First-principles data

Sr-substituted polar orthorhombic ZrO2 with Sr on 3.12% of cation sites and 1.56% of the O sites vacant to compensate it, on a (111) polar-phase template at -1% epitaxial strain, in its own energetically favored orientation, one Zr31SrO63 quasirandom configuration by r²SCAN+rVV10 → effective coordination number of Sr 6.3, average bond length of Sr 2.436 Å, effective coordination number of Zr 6.7, average bond length of Zr 2.137 Å, effective coordination number of O 3.4, average bond length of O 2.138 Å
Sr-substituted polar orthorhombic HfO2 with Sr on 3.12% of cation sites and 1.56% of the O sites vacant to compensate it, (111) thin film under +3% biaxial strain, one quasirandom Hf31SrO63 supercell by r²SCAN+rVV10 → effective coordination number of Sr 6.3, average bond length of Sr 2.458 Å, effective coordination number of Hf 6.4, average bond length of Hf 2.136 Å, effective coordination number of O 3.3, average bond length of O 2.139 Å
Sr-doped m-HfO2 (P21/c), 6.25 cat% Sr, with 3.12% compensating O vacancies, on a (111) polar-phase template at 0% epitaxial strain, in its own energetically favored orientation, one Hf30Sr2O62 quasirandom configuration by r²SCAN+rVV10 (remark: the monoclinic phase is strongly distorted) → effective coordination number of Sr 6.2, average bond length of Sr 2.441 Å, effective coordination number of Hf 6.1, average bond length of Hf 2.112 Å, effective coordination number of O 3.1, average bond length of O 2.119 Å